Simulation summary

[r²SCAN+rVV10] Ni5Ge2Bi (P63/mmc): D_calc = 10.09 g/cm³, energy relative to competing phases = 74 meV/atom, cohesive energy per atom = 4.57 eV atom⁻¹, DOS at EF = 0.54 per eV per atom
[r²SCAN+U] CsNiO2F (Ama2): D_calc = 4.83 g/cm³
[r2SCAN] calcia (P63/mmc): D_calc = 2.84 g/cm³, energy relative to competing phases = 101 meV/atom, cohesive energy per atom = 5.58 eV atom⁻¹; vs experimental value: CaO (Fm-3m): density 3.25 g/cm³ (298 K), cohesive energy 5.46 eV per atom (atomization enthalpy at 298 K, from measured heats, thermochemical cycle)
[r²SCAN+rVV10] Sc5Te4Se4 (C2/m): D_calc = 4.93 g/cm³, energy relative to competing phases = 92 meV/atom, cohesive energy per atom = 4.79 eV atom⁻¹, DOS at EF = 0.15 per eV per atom
[r²SCAN+rVV10] KH2S3 (P-1): D_calc = 1.85 g/cm³, energy relative to competing phases = 23 meV/atom, cohesive energy per atom = 2.96 eV atom⁻¹
[r2SCAN] Ta2NbN3 (P-62m): D_calc = 12.73 g/cm³, energy relative to competing phases = 16 meV/atom, cohesive energy per atom = 7.43 eV atom⁻¹, DOS at EF = 0.03 per eV per atom
[r2SCAN] KNb24C12O8 (P-3m1): D_calc = 6.51 g/cm³, energy relative to competing phases = 40 meV/atom, cohesive energy per atom = 7.18 eV atom⁻¹, DOS at EF = 0.28 per eV per atom
[r²SCAN+rVV10] Li2MgC3 (P-4n2): D_calc = 1.91 g/cm³, energy relative to competing phases = 48 meV/atom, cohesive energy per atom = 4.71 eV atom⁻¹
[r2SCAN] Ra2CeOsO6 (R-3m): D_calc = 8.92 g/cm³, energy relative to competing phases = 30 meV/atom, cohesive energy per atom = 5.84 eV atom⁻¹
[r2SCAN] Nd2GeO5 (P21/c): D_calc = 6.30 g/cm³, energy relative to competing phases = -16 meV/atom; vs experimental value: Nd2GeO5 (phase not stated): density 6.55 g/cm³
[r2SCAN] Y2OSe2 (Pnma): D_calc = 5.31 g/cm³, cohesive energy per atom = 6.02 eV atom⁻¹
[r2SCAN] Y4Ge3Si (Pmm2): D_calc = 5.56 g/cm³, energy relative to competing phases = 5 meV/atom, cohesive energy per atom = 5.05 eV atom⁻¹, DOS at EF = 0.44 per eV per atom
[r²SCAN+rVV10] CsHfReN4 (R-3m): D_calc = 5.99 g/cm³, energy relative to competing phases = 93 meV/atom, cohesive energy per atom = 5.75 eV atom⁻¹
[r2SCAN] Ta2FeOsAl2 (C2/m): D_calc = 12.32 g/cm³, energy relative to competing phases = 39 meV/atom, cohesive energy per atom = 6.38 eV atom⁻¹, DOS at EF = 0.60 per eV per atom
[PBEsol] TiSiAs (P4/nmm): D_calc = 5.44 g/cm³, energy relative to competing phases = -22 meV/atom, DOS at EF = 0.37 per eV per atom
[r²SCAN+rVV10] BaWS4 (I41/acd): D_calc = 4.07 g/cm³, energy relative to competing phases = 42 meV/atom, cohesive energy per atom = 5.09 eV atom⁻¹